monoclinic BaPbO3 in C2/m, on the lattice of SrPbO3 by HSE -> theoretical band-gap energy 2.3 eV
Br2 Cl1 H1 Rb4 in P2/m, under uniaxial strain of -3% in the [001] direction, other dimensions fixed by GGA-PBEsol -> theoretical minimum direct band gap 3.749 eV
As1 Au1 N2 Ti4 in P-6m2 by HSE (remark: doubtful: it includes the strain energy of another functional's geometry) -> E<sub>form</sub> -1.3 eV per atom
In2 N4 Sc1 Y1 in P4mm, under biaxial strain of +1% in the (001) plane by MS2 -> theoretical minimum direct band gap 0.999 eV
Fe1 Ni4 in Immm, under biaxial strain of +1.5% in the (100) plane by r²SCAN -> minimum optical phonon frequency ω<sub>min</sub> at the Γ point (imaginary modes negative) 120.2 cm⁻¹
Pb1 Rh10 Sn1 in C2/m by PET-OMAD-S (machine-learned potential) -> E<sub>form</sub> -0.1 eV per atom
cubic CsYbCl<sub>3</sub> by M06-SX (remark: 4f levels left out) -> theoretical band-gap energy 7.0 eV
Zr4Ga2CN in P-3m1 by PET-MAD-S 1.6 (machine-learned potential) -> cell volume per atom 17 Å³/atom
Ag3 Ge1 Zr2 in Pmm2 by HSE -> minimum optical phonon frequency ω<sub>min</sub> at the Γ point (imaginary modes negative) 46.16 cm⁻¹
Ba2 O5 Sc2 in P4/mmm, at 6 GPa by DFT-LDA (remark: without LO-TO splitting) -> ω<sub>max</sub>(Γ) 809 cm⁻¹
ThSiSe in I4/mmm, +1.5% shear strain between [110] and [001] by GGA-PBEsol -> mean nearest-neighbour (NN) spacing 2.905 Å, shortest bond length from Si to its first coordination sphere 2.797 Å, longest Si bond length in the first coordination shell 3.046 Å
Cs1 F2 K1 in R-3m by r²SCAN -> E<sub>form</sub> -2.9 eV per atom